Calculated properties

formula	space group	system	method	result
La4SnSbSe2	P2/m	neutral Sb(Se) (site 2 of 2), 32-atom cell	r²SCAN+D3(BJ)+SOC	N(E) within ~0.4 eV of E_F 0.298 states/eV per atom
SrCoRuGe2	I-4m2	(100) surface, 8.2 Å film	r2SCAN	electron affinity 3.97 eV